GaN, (10-10) thin film, thickness: approx. 14 Å by PBEsol -> unit-cell edge length a 3.183 Å, b 5.185 Å, mean nearest-neighbour distance 1.902 Å, thickness between the outermost atoms 11.91 Å
cubic perovskite KNbO₃ by mBJ -> theoretical band gap 2.38 eV
PtCuAl₃ (No. 156), neutral vacant Pt site (Va(Pt)), 30 atoms per supercell by PBE -> DOS near EF (about ±0.4 eV) 0.226 states/eV per atom
Ta₂Cr₃NbC₆ (No. 47) by LDA -> DOS near EF (about ±0.4 eV) 0.626 states/eV per atom, degree of spin polarisation around EF 38.69 %, maximum atom-resolved spin moment 1.667 μ_B